PET-MAD-S 1.6 (machine-learned potential) predicts that Ba<sub>9</sub>LaAu<sub>4</sub>Bi<sub>2</sub> in C2/m (distant pair) has an E(pair) − E(isolated defects) of -0.067 eV.
r2SCAN meta-GGA gives the (010) surface of CsVCl6 in C2/m (13.8 Å film) an electron affinity of 6.37 eV.
PBE0 gives MgZn<sub>2</sub>Se<sub>2</sub>Te in Cm a median of the optical transition energies of 6.842 eV.
r2SCAN meta-GGA predicts that a neutral zinc-on-gallium antisite defect (4-fold site) in Sr<sub>2</sub>ZnGa<sub>2</sub> in C2/m (30-atom supercell) has an average outward movement of the atoms coordinating the defect site of 0.021 angstrom and a largest host-atom relaxation distance of 0.097 angstrom.
r2SCAN+rVV10 predicts that a Ge<sub>3</sub>Si(001) slab in P2<sub>1</sub>/m (13.0 Å film with H-terminated surfaces) has a valence band maximum below the vacuum level of 4.49 eV.
DFT (PBEsol) gives a neutral yttrium monovacancy (next to 5 Al, 6 Y and 4 Zn) in Y<sub>3</sub>Zn<sub>2</sub>Al<sub>3</sub> in Cmcm (supercell size: 48 atoms, reference: pure elements) a formation energy E<sub>f</sub> of 2.75 eV.
HSE06 hybrid DFT predicts that B substituting for Zn (site 2 of 3) in Zn3S2Se in P21 (1 in 12) has a calculated maximum gap around the Fermi energy of 2.715 eV and a calculated E<sub>LUMO</sub> − E<sub>HOMO</sub> of 0.000 eV.
BEEF-vdW gives a Ge<sub>3</sub>SeTe<sub>2</sub>(11-20) slab in P3m1 (4.1 Å thick) a valence band maximum below the vacuum level of 5.09 eV.